Calculated properties

| compound | system | theory | remark | net W growth per cycle (100 °C) [atoms/nm²] | net W growth per cycle (200 °C) [atoms/nm²] | net W growth per cycle (300 °C) [atoms/nm²] |
|---|---|---|---|---|---|---|
| tungsten thermal ALD on the W(110) surface by alternating WCl5 and Si2H6 pulses | doses: 10 Pa for 2 s then 100 Pa for 10 s, with 5 s purges | a mean-field microkinetic model on RPBE//rev-vdW-DF2 (worse than guessing on published processes) | this model missed its lab check; some by-products' volatility is assumed; no growth of W; that may be false, as this functional puts deposition too far uphill | 0.00 | 0.00 | 0.043 |